DFT results

ZrTaC2 [Pmm2]
functional: LAK
density of states N(E) averaged over approximately EF ± 0.4 eV: 0.244 states/eV per atom

trigonal AlB2N2P [P3m1, trigonal]
functional: GGA-PBEsol
theoretical Eg^dir: 1.182 eV